Calculated properties

compound  case  theory  remark  (d_7,8 − d_bulk)/d_bulk for cation planes numbered from the face with higher E_vac [%]
a free-standing (110) film of 8 cation layers cut from monoclinic (P21/c) Hf0.5Zr0.5O2  Hf and Zr in alternate planes, with 1 HF taken up on each face per 38 Å² cell  r²SCAN+rVV10  not checked against measurements; sensitive to the arrangement of H  -7.5